First-principles data

| Compound | System | Method | Remark | Result |
|---|---|---|---|---|
| N_3≡Ge configuration, Ge substituting for the dangling-bond Ga, near the interface of SiO2 on the polar Al0.25Ga0.75N faces | in Al0.25Ga0.75N, 0.6 Å from the metal-polar Al0.25Ga0.75N(0001)/SiO2 interface (no. 1) | hybrid DFT (HSE06) | one site in one model; one charge is only metastable; includes a wider rearrangement of the stack; the carrier is trapped on other atoms nearby; this method missed its lab check | energy of the 0/-1 transition level relative to the valence-band edge of Al0.25Ga0.75N 4.01 eV |
| N_O substitutional defect near the Al2O3/Al0.25Ga0.75N(0001) interface | a-Al2O3/Al0.25Ga0.75N(0001) (Ga face) interface 1, site in the a-Al2O3 1.0 Å from the interface, 2 Al + 1 Ga neighbours | TASK | one site in one model; one charge is only metastable; the glass itself may hold the carrier; a nearby site is lower; a lower state of another sort isn't counted; includes a wider rearrangement of the stack; not converged with the cell's size; the same calculation in HSE06 missed its lab check | energy of the +4/+3 transition level relative to the valence-band edge of Al0.25Ga0.75N -0.59 eV |
| a Ga vacancy near the interface of Si3N4 on the polar faces of Al0.25Ga0.75N | 3.9 Å into the Al0.25Ga0.75N from interface 2, the N face, (000-1), of Al0.25Ga0.75N against Si3N4, at a site bonded to 4 N | TASK | one site in one model; the defect moves or rebonds away from this site; not converged with the cell's size; the same calculation in HSE06 missed its lab check | energy of the -2/-3 transition level relative to the valence-band edge of Al0.25Ga0.75N 2.17 eV |